Computed values

ZnAlF5 in Immm / HSE / theoretical lowest direct bandgap 8.02 eV / theoretical fundamental gap including spin–orbit effects 7.95 eV
Cu2NiAsO6 in C2/c / HSE / theoretical lowest direct bandgap 2.45 eV
Tl2PbPaCl8 in Pmmm / HSE / theoretical lowest direct bandgap 3.09 eV
CsNdSnS4 in P21/m / r2SCAN+rVV10 (remark: 4f levels left out) / theoretical lowest direct bandgap 2.53 eV / theoretical fundamental gap including spin–orbit effects 2.43 eV / theoretical E_g^dir (with SOC) 2.52 eV
Mg2AlTaN4 in Pmn21 / HSE / theoretical lowest direct bandgap 4.85 eV / theoretical fundamental gap including spin–orbit effects 4.59 eV / theoretical E_g^dir (with SOC) 4.77 eV
RbOCN in Ima2 / HSE / theoretical lowest direct bandgap 6.24 eV / theoretical fundamental gap including spin–orbit effects 6.16 eV
NaCaLaF6 in P3 / HSE / theoretical lowest direct bandgap 9.67 eV / theoretical fundamental gap including spin–orbit effects 9.60 eV
NaTlReBr6 in P-31c / HSE / theoretical lowest direct bandgap 2.45 eV
RbCuCl4 in P21/c / HSE / theoretical lowest direct bandgap 1.97 eV / theoretical fundamental gap including spin–orbit effects 1.90 eV
Mg5Te4S in P3m1 / HSE / theoretical lowest direct bandgap 2.46 eV / theoretical fundamental gap including spin–orbit effects 2.17 eV / theoretical E_g^dir (with SOC) 2.17 eV
BiAmV2O8 in I-4m2 / HSE / theoretical lowest direct bandgap 3.36 eV
Cs2SrCd2O4 in C2/m / HSE / theoretical lowest direct bandgap 2.84 eV / theoretical fundamental gap including spin–orbit effects 2.81 eV
Cs2Ce2ZrSe6 in C2/m / HSE / theoretical lowest direct bandgap 2.72 eV
CrTi2S4 in C2/m / HSE / theoretical lowest direct bandgap 0.11 eV
GeSeF in C2/m / HSE / theoretical lowest direct bandgap 2.94 eV / theoretical fundamental gap including spin–orbit effects 2.45 eV
KPuBr5 in C2/c / HSE / theoretical lowest direct bandgap 2.00 eV
KMoSbO5 in P21/c / HSE / theoretical lowest direct bandgap 4.49 eV / theoretical fundamental gap including spin–orbit effects 4.46 eV / theoretical E_g^dir (with SOC) 4.48 eV
tavorite LiMg(SO4)F / HSE / theoretical lowest direct bandgap 8.28 eV / theoretical fundamental gap including spin–orbit effects 8.24 eV
BiMg2FeO6 in R3 / HSE / theoretical lowest direct bandgap 2.60 eV / theoretical fundamental gap including spin–orbit effects 2.62 eV
SrAl2Te4 in I422 / HSE / theoretical lowest direct bandgap 2.32 eV / theoretical fundamental gap including spin–orbit effects 1.93 eV / theoretical E_g^dir (with SOC) 2.30 eV
Tl2ZrW3O12 in R-3m / HSE / theoretical lowest direct bandgap 4.00 eV / theoretical fundamental gap including spin–orbit effects 3.81 eV / theoretical E_g^dir (with SOC) 3.98 eV
NaSr2InBr6 in R3 / HSE / theoretical lowest direct bandgap 4.10 eV / theoretical fundamental gap including spin–orbit effects 4.06 eV
Ba3GdInS6 in R-3c / HSE / theoretical lowest direct bandgap 3.53 eV
leningradite (PbCu3V2O8Cl2) / HSE / theoretical lowest direct bandgap 2.79 eV / theoretical fundamental gap including spin–orbit effects 2.75 eV
CrAm2O4 in I4/mmm / HSE / theoretical lowest direct bandgap 0.72 eV
NaInTe2 in I4/mcm / HSE / theoretical lowest direct bandgap 1.53 eV / theoretical fundamental gap including spin–orbit effects 1.23 eV / theoretical E_g^dir (with SOC) 1.52 eV
LiAg2CuCl4 in Pmn21 / HSE / theoretical lowest direct bandgap 2.79 eV / theoretical fundamental gap including spin–orbit effects 2.74 eV
Ca3Te2Se in P-3m1 / r2SCAN+rVV10 / theoretical lowest direct bandgap 2.86 eV / theoretical fundamental gap including spin–orbit effects 1.59 eV
K2CdU2Se6 in C2/m / HSE / theoretical lowest direct bandgap 2.26 eV
K3Na5Cl8 in R-3m / HSE / theoretical lowest direct bandgap 6.45 eV / theoretical fundamental gap including spin–orbit effects 6.42 eV
KMnRhCl6 in P312 / HSE / theoretical lowest direct bandgap 3.28 eV
MgCrO3 in P-1 / HSE / theoretical lowest direct bandgap 2.34 eV